DFT results

[PET-OMat-S (machine-learned potential)] SrLa2Se3 (P-3m1): shear modulus (Hill average) = 28.28 GPa, Young's modulus (Hill average) = 72.34 GPa, elastic constant C11 = 88.88 GPa, elastic constant C12 = 30.94 GPa, elastic constant C13 = 42.60 GPa, elastic constant C33 = 80.77 GPa
[MACE-MPA-0 (machine-learned potential)] Hf₄GaSi (I422, tetragonal): shear modulus (Hill average) = 72.30 GPa, Young's modulus (Hill average) = 184.6 GPa, elastic constant C11 = 218.2 GPa, elastic constant C12 = 123.6 GPa, elastic constant C13 = 88.67 GPa, elastic constant C33 = 207.6 GPa
[PET-OMat-S (machine-learned potential)] LuScV₂O₈ (I4̄, tetragonal): shear modulus (Hill average) = 48.42 GPa, Young's modulus (Hill average) = 131.3 GPa, highest zone-centre vibration of the computed cell = 796.8 cm⁻¹, energy of mixing from LuVO4 and ScVO4 in the I41/a structure = 3.691 meV/atom, Poisson's ratio (Hill average) = 0.356, longitudinal speed of sound in a polycrystal = 6.237 km/s
[MACE-MPA-0 (machine-learned potential)] AlIn₂BNP₃ (Cm, monoclinic): shear modulus (Hill average) = 24.87 GPa, Young's modulus (Hill average) = 66.26 GPa, highest zone-centre vibration of the computed cell = 705.1 cm⁻¹, energy of mixing from Al3BNP3 and In3BNP3 in the Cm structure = -24.35 meV/atom, Poisson's ratio (Hill average) = 0.332, longitudinal speed of sound in a polycrystal = 4.849 km/s